{"compound": "the aqueous cleavage of the Si-N bond of SiF3-NHSiH3 (a cluster model of silicon nitride) by F⁻", "system": "6 further explicit waters, etchant at 1 mol/L, associative path", "method": "ωB97M-V/C-PCM//B3LYP-D4", "remark": "this method missed its lab check", "Gibbs energy of the third intermediate relative to the separated reactants (adduct, 25 °C) [kJ/mol]": -6.3, "Gibbs energy of the fourth intermediate relative to the separated reactants (adduct, 25 °C) [kJ/mol]": -59.5, "Gibbs energy of the fifth transition state relative to the separated reactants (Si-N breaks, 25 °C) [kJ/mol]": -43.7, "Gibbs energy of the product complex relative to the separated reactants (25 °C) [kJ/mol]": -58.6}
{"compound": "amorphous InGaZnO4 (cooled at 3 K/ps)", "system": "Zn atom (neighbours O at 1.96, 2.00, 2.06 and 2.22 Å; H at 1.74 Å; nearest metal In at 2.86 Å; 1.74 Å from the defect) at an O vacancy with one H 2.4 Å away (charge -1; as H on metal; the missing O was bonded to 2 Ga and 1 Zn; the metals nearest to the vacant site are Zn at 1.4 Å, Ga at 1.4 Å, Ga at 2.0 Å, Zn at 3.4 Å and Zn at 3.7 Å)", "method": "r²SCAN", "remark": "not checked against measurements; a learned potential made the glass; it may ionize in a larger cell; metals trap two of the electrons, and in HSE06 such forms are almost never as stable as charge +1; without the cell's charged background, about 0.2 eV higher per unit of positive charge; with the core hole its sign may differ", "initial-state Zn 1s binding-energy shift (relative to its element's mean in the defect-free film) [eV]": -0.14, "initial-state Zn 1s binding-energy shift (relative to the same atom without the defect) [eV]": -0.29}
{"compound": "HfSiO₄ (hafnium silicate)", "space_group": "I4₁/amd", "system": "F on the O site paired with La on the Hf site, charge -1, spin 1/2, about Cs symmetry, nucleus: La with 7 O at 2.31 to 2.46 Å and 1 F at 2.42 Å, part of the defect, 4.18 Å from the atom with the most spin", "method": "HSE", "remark": "this charge is never the stable one; the isotropic part lacks core polarization", "principal ¹³⁹La hyperfine value (smallest in size) [MHz]": 0.14, "principal ¹³⁹La hyperfine value (middle in size) [MHz]": 0.16, "principal ¹³⁹La hyperfine value (largest in size) [MHz]": 0.29}
{"compound": "(2×2) reconstruction of clean GaAs(111)B", "system": "reaction CBr4(g) → CBr3* + Br* (dissociative adsorption) at two atoms of one trimer (bare As and bare As), in-plane supercell area 1.66 nm²", "method": "r2SCAN+rVV10", "zero-point correction to the adsorption energy before reaction [eV]": 0.00, "zero-point correction to the reaction energy (from the separated reactants to the product) [eV]": 0.01}